First-principles data

According to r2SCAN, PbFCl-type LaSF has a crystal density of 5.50 g/cm3, an energy relative to competing phases of -42 meV/atom and an E_coh per atom of 6.05 eV per atom. In the lab, it shows a density of 5.581 g/cm³ (tetragonal PbFCl type, X-ray density).

At the r2SCAN+rVV10 level, tetragonal Ca2HBr2F (P-4m2) shows an enthalpy of formation of -2.44 eV per atom.

At the anisotropic Eliashberg theory in r2SCAN level, hexagonal TiNbB4 (P6/mmm) (spin-orbit: if heavy) shows a Tc (anisotropic Eliashberg, r2SCAN, any SOC correction included) of 0.1 K.

At the r2SCAN, from the optical spectrum level, TaNb5C6 (C2/m) shows a plasma frequency of the Drude term of 6.96 eV.

According to r2SCAN, cubic Ta4Rh2C (Fd-3m) has a shear elastic modulus of 93 GPa and a Young's modulus (Y) of 249 GPa.

At the r2SCAN level, the (0001) surface of Ti2NbH7 (P-3m1) shows a WF of 4.10 eV.

According to r2SCAN+rVV10, rhombohedral TlHg3Cd3GeAs3Se12 (R3) (temperature: 300) has a r2SCAN Boltzmann-transport lattice thermal conductivity κl along the best-conducting direction at 300 K of 0.22 W m⁻¹ K⁻¹, an isotropic average of the lattice thermal conductivity tensor at 300 K without isotopic disorder (phonon Boltzmann equation, r2SCAN meta-GGA) of 0.19 W m⁻¹ K⁻¹, a relative weight of four-phonon processes in the scattering of heat-conducting phonons at 300 K (r2SCAN Boltzmann transport) of 23.8 %, a phonon MFP at 50% of cumulative κL at 300 K from the Boltzmann transport equation with r2SCAN of 0.9 nm, a r2SCAN phonon thermal conductivity in the a direction at 300 K from Boltzmann transport theory of 0.18 W m⁻¹ K⁻¹ and a lattice contribution to the thermal conductivity along b at 300 K (Boltzmann transport, r2SCAN meta-GGA) of 0.18 W m⁻¹ K⁻¹.

At the r2SCAN level, rhombohedral MgTi(BO3)2 (R-3) shows a crystal density of 3.46 g/cm3, an energy relative to competing phases of 15 meV/atom and an E_coh per atom of 6.50 eV per atom.

At the r2SCAN level, rhombohedral AgNbO3 (R3c) (remark: without LO-TO splitting) shows a highest Γ-point phonon frequency of 889 cm^-1.

According to Meep, on r2SCAN with the gap of HSE06, KNbS2 (P63/mmc) has a polarization extinction ratio (PER) of the wire grid at 248 nm of 42.1 dB and a wire-grid polarizer transmittance at 248 nm of 38 %.

At the r2SCAN level, orthorhombic RuIr3BeSi2 (Pnma) shows a volume of 12.5 Å³ per atom.

According to r2SCAN, rhombohedral Fe7O8 (R3m) (remark: the magnetic order is undecided) has a net magnetization of 0.00 μ_B/atom.

According to r2SCAN, orthorhombic Re3CoOs (Pmma) (remark: the magnetic order is undecided) has a highest magnetic moment on any atom of 1.49 Bohr magnetons, a μ_0M_s of 0.05 T, an absolute spin polarisation at the Fermi level of 17 % and an E(lowest non-FM order) − E(FM) of -57.8 meV per magnetic atom.

According to r2SCAN, hexagonal Si3B3O9N (P-6c2) has a crystal density of 2.54 g/cm3, an energy relative to competing phases of 88 meV/atom and an E_coh per atom of 6.51 eV per atom.

At the B3LYP level, monoclinic GeO2 (C2/c) shows an εs of 6.8. In experiments on GeO2 (phase not stated), the static permittivity is 7.44 (in the basal plane, 298 K, infrared).

According to r2SCAN, from the Fermi surface, monoclinic Ti7Pd9Sb9 (C2) has a mean plasma energy ħω_p of 0.92 eV.